Compound; Symmetry; System; Functional; Remark; Result
wurtzite ZnO; -; N interstitial defect (N_i), 1 × 10^20 defects per cm^3, each with charge +1 and 2 unpaired electrons, no phonon scattering by free carriers; HSE06 (partly with r2SCAN force constants) + T-matrix and Boltzmann transport; "the same calculation in r2SCAN missed its lab check on dopants that give free carriers; the defect's scattering is probably a little low; leaves out scattering by the defect's spin or reorientation; from a small supercell, whose images affect the defect strongly; the longest shear waves are probably too slow"; "mean inverse phonon lifetime at 0.5 THz from defect-induced force-constant changes alone 0.017 ns⁻¹; mean inverse phonon lifetime at 1 THz from defect-induced force-constant changes alone 0.23 ns⁻¹"
rutile SnO2; -; As incorporated on the O sublattice (As_O), 1×10²⁰ cm⁻³ defects in the +3 charge state, As displaced on relaxation into an interstitial–vacancy-like pair, without phonon–carrier scattering; r2SCAN + T-matrix and Boltzmann transport; "this method missed its lab check on dopants that give free carriers; the defect's scattering is probably a little low"; "mean inverse phonon lifetime at 1.5 THz from defect-induced force-constant changes alone 13 ns⁻¹; mean inverse phonon lifetime at 2 THz from defect-induced force-constant changes alone 140 ns⁻¹; mean inverse phonon lifetime at 3 THz from defect-induced force-constant changes alone 190 ns⁻¹; mean inverse phonon lifetime at 4 THz from defect-induced force-constant changes alone 160 ns⁻¹; mean inverse phonon lifetime at 6 THz from defect-induced force-constant changes alone 170 ns⁻¹; mean inverse phonon lifetime at 8 THz from defect-induced force-constant changes alone 180 ns⁻¹"
C; Fd-3m; substitutional Se dopant (Se_C), defect charge +1, spin moment 1 μ_B, 1×10²⁰ defects per cm³, phonon-electron scattering not included; HSE06 (partly with r2SCAN force constants) + T-matrix and Boltzmann transport; "the same calculation in r2SCAN missed its lab check on dopants that give free carriers; leaves out scattering by the defect's spin or reorientation; from a small supercell, whose images affect the defect strongly"; "mean inverse phonon lifetime at 4 THz from defect-induced force-constant changes alone 4.7 ns⁻¹; mean inverse phonon lifetime at 6 THz from defect-induced force-constant changes alone 54 ns⁻¹; mean inverse phonon lifetime at 8 THz from defect-induced force-constant changes alone 340 ns⁻¹; mean inverse phonon lifetime at 12 THz from defect-induced force-constant changes alone 200 ns⁻¹; mean inverse phonon lifetime at 16 THz from defect-induced force-constant changes alone 120 ns⁻¹; mean inverse phonon lifetime at 24 THz from defect-induced force-constant changes alone 91 ns⁻¹"
ZnInGaO4; R3m; Be on In's site, ordered model, charge -1, Be relaxed off the site, no free-carrier scattering, 1e20 defects/cm³; PBEsol (partly with r2SCAN force constants) + T-matrix and Boltzmann transport; "the same calculation in r2SCAN missed its lab check on dopants that give free carriers; the defect's scattering is probably a little low; the real, disordered material conducts heat much less well"; "mean inverse phonon lifetime at 1 THz from defect-induced force-constant changes alone 0.44 ns⁻¹; mean inverse phonon lifetime at 1.5 THz from defect-induced force-constant changes alone 2.6 ns⁻¹; mean inverse phonon lifetime at 2 THz from defect-induced force-constant changes alone 24 ns⁻¹"
AlSb; F-43m; interstitial O, neutral, 1e20 defects/cm³; r2SCAN + T-matrix and Boltzmann transport; "this method missed its lab check; rough, as an atom is too loosely held to be harmonic"; "mean inverse phonon lifetime at 0.5 THz from defect-induced force-constant changes alone 0.021 ns⁻¹; mean inverse phonon lifetime at 1 THz from defect-induced force-constant changes alone 71 ns⁻¹; mean inverse phonon lifetime at 1.5 THz from defect-induced force-constant changes alone 47 ns⁻¹; mean inverse phonon lifetime at 2 THz from defect-induced force-constant changes alone 44 ns⁻¹; mean inverse phonon lifetime at 3 THz from defect-induced force-constant changes alone 33 ns⁻¹"
zinc-blende InP; F-43m; C interstitial defect (C_i), charge q = 0, 2S = 2, n_def = 1×10²⁰ cm⁻³; HSE06 (partly with r2SCAN force constants) + T-matrix and Boltzmann transport; "the same calculation in r2SCAN missed its lab check; leaves out scattering by the defect's spin or reorientation; rough, as an atom is too loosely held to be harmonic"; "mean inverse phonon lifetime at 0.5 THz from defect-induced force-constant changes alone 0.089 ns⁻¹; mean inverse phonon lifetime at 1 THz from defect-induced force-constant changes alone 2.4 ns⁻¹; mean inverse phonon lifetime at 1.5 THz from defect-induced force-constant changes alone 62 ns⁻¹; mean inverse phonon lifetime at 2 THz from defect-induced force-constant changes alone 46 ns⁻¹; mean inverse phonon lifetime at 3 THz from defect-induced force-constant changes alone 45 ns⁻¹"